a silicon vacancy near the interface of HfO2/SiO2 on the (110) surface of Si (4.4 Å into the Si from interface 4, the lower (110) face of Si against SiO2, at a site bonded to 4 Si) was studied in DFT-HSE06 (remark: one site in one model; one charge is only metastable; this method missed its lab check), where its transition level above valence band of Si (+2/+1) equals -0.38 eV, its transition level below conduction band of Si (+2/+1) equals 1.51 eV, its transition level above valence band of amorphous HfO2 (+2/+1) equals 2.19 eV, its transition level below conduction band of amorphous HfO2 (+2/+1) equals 3.36 eV, its transition level above valence band of amorphous SiO2 (+2/+1) equals 3.20 eV and its transition level below conduction band of amorphous SiO2 (+2/+1) equals 4.27 eV.

Within DFT-PBEsol, chemical (antisite) disorder in Al3Zr (Pm-3m) (LRO parameter 0.00, ordered = 1, random = 0) (remark: the lattice partly rebuilt itself on relaxing; a cell changed shape, which a film might not allow) is found to have a typical distance from Zr to the nearest Zr of 3.07 Å, a typical distance from Zr to the nearest Al of 2.80 Å and a typical distance from Al to the nearest Al of 2.69 Å.

Within LAK on r²SCAN geometries, an O atom (bonded to 3 In; 2.63 Å from the defect) at an O vacancy with one H 2.7 Å away (charge -1; as H on metal; the missing O was bonded to 2 In and 1 Zn; the metals nearest to the vacant site are Zn at 1.7 Å, In at 1.7 Å, In at 2.3 Å, Zn at 3.2 Å and In at 3.3 Å) in amorphous InGaZnO4 of low density (5.53 g/cm³) (remark: such values missed their lab check; a learned potential made the glass; metals trap two of the electrons, and in HSE06 such forms are almost never as stable as charge +1; the sign means little, as η is near 1) is found to have a quadrupole coupling C_Q of ¹⁷O of 3.19 MHz.

Sr on Hf's site next to a vacancy of O in HfO2 (Pca21) (charge +1, spin 1/2, on the O site with 3 Hf at a mean 2.10 Å, about C1 symmetry, nucleus: Hf with 7 O at 2.09 to 2.24 Å, 3.79 Å from the atom with the most spin) was studied in PBEsol on HSE06 geometries (remark: this charge is never the stable one; the electron may be partly the host's own), where its net spin on the atom (in its Voronoi cell) equals 0.001 electrons.

Within r²SCAN on r²SCAN+rVV10 geometries, intact adsorbed ZnEt2 on α-cristobalite SiO2(101) with 2.4 OSiMe3 and 2.4 OH per nm² (coverage 0.61 per nm²) (remark: one of several forms of this termination) is found to have a shift of the vacuum level by the adsorbate (relative to the adsorbate-free surface) of 0.15 eV.

Within DFT-r2SCAN, a Zn atom (bonded to 4 O; 3.21 Å from the defect) at interstitial H (charge -1; as a hydroxyl; nearest metals Zn at 2.3 Å, Zn at 2.5 Å, Zn at 2.5 Å, Zn at 2.6 Å and Zn at 2.9 Å) in a-In–Ga–Zn–O with cation ratio In:Ga:Zn = 1:1:4 (remark: not checked against measurements; a learned potential made the glass; metals trap two of the electrons, and in HSE06 such forms are almost never as stable as charge +1; includes a lasting rearrangement of the glass; without the cell's charged background, about 0.2 eV higher per unit of positive charge; with the core hole its sign may differ) is found to have an initial-state Zn 1s binding-energy shift (relative to its element's mean in the defect-free film) of 0.15 eV and an initial-state Zn 1s binding-energy shift (relative to the same atom without the defect) of -0.13 eV.

Substitutional Ru on the Ga site in luzonite-type Ga3AlAs4 (chemically ordered alloy) was studied in DFT-HSE06, where its distance from the Ru atom to its nearest neighbour, As (charge -2) equals 2.43 Å and its displacement of the Ru atom from the lattice site (charge -2) equals 0.00 Å.

The Al-O pair (Al_{Y}–O_{i}) in cubic Y2O3 (Ia-3) (charge-state-specific ground-state geometry) was studied in DFT-HSE06 (remark: it may have changed its form; not checked against measurements), where its change in formation energy at +2% biaxial strain in the (001) plane in the most favourable orientation (charge 0) equals 27 meV.